Computed values

SrSnO3/SrZrO3, coherently strained to (001)-oriented BaSnO3 | a dielectric-dependent hybrid + SOC | hole barrier from the first layer into the second -0.050 eV | calculated first layer's gap 3.928 eV | calculated second layer's gap 5.916 eV
film of HfC on 3C-SiC(110) | DFT (r2SCAN) | interface energy 3.12 J/m²
Ga0.6875In0.3125As/Ga0.5625In0.4375As, coherently strained to (001)-oriented Ga0.5625In0.4375As | HSE06 + SOC | electron barrier from the first layer into the second -0.022 eV | hole barrier from the first layer into the second 0.047 eV | calculated first layer's gap 0.685 eV | calculated second layer's gap 0.710 eV
Al3Sc(111)–WSi-ended W5Si3-type W5Si3(110) interface | r²SCAN+rVV10 | work of separation 3.57 J/m² | work of adhesion (at most twice the metal's surface energy) 3.00 J/m² | contact angle 0 degrees | spacing 1.98 Å
ZrVSi on GaN(000-1) | r²SCAN with HSE06 band edges (remark: this method failed its lab check) | electron barrier 0.74 eV | hole barrier 2.41 eV
crystalline Nb3TaN4 in contact with Al2O3, with 4.5 interfacial O atoms per nm² | r²SCAN with HSE06 band edges (remark: a learned potential made the glass; doubtful) | hole barrier 3.229 eV
F-43m InAs(100) on F-43m AlSb(100), fit 2 | r²SCAN+rVV10 with HSE06 band edges (remark: this method missed its lab check) | conduction offset (film less substrate) -1.39 eV [measured: the interface of AlSb with InAs: conduction band offset = 1.35 eV (AlSb's edge is the higher, 300 K)]
film of HfN on GaAs(001) | r²SCAN with HSE06 band edges (remark: this method failed a lab check: a barrier's change between two contacts on one III–V crystal; this method failed a lab check: a barrier's change between two nitrides or other such compounds on Si or Ge) | electron barrier 0.95 eV | hole barrier 0.28 eV
largely disordered RuSr in contact with ZrO2, with 2 interfacial O atoms per nm² | DFT (r2SCAN) (remark: a learned potential made the glass; this method failed its lab check) | effective work function 3.573 eV
CoSi2 on N-terminated diamond(001) | DFT (r2SCAN) | interface energy 3.12 J/m²
BiFeO3(11-20) (R3c)/LaInO3(100) (Pnma) stack | r²SCAN+rVV10 | work of separation 2.38 J/m² | shortest distance across 1.93 Å | interface dipole 0.91 eV
YB12(110) (Fm-3m)/Lu2Sn2O7(110) (Fd-3m) stack | r²SCAN+rVV10 (remark: this method failed a lab check: work of separation) | work of separation 2.10 J/m²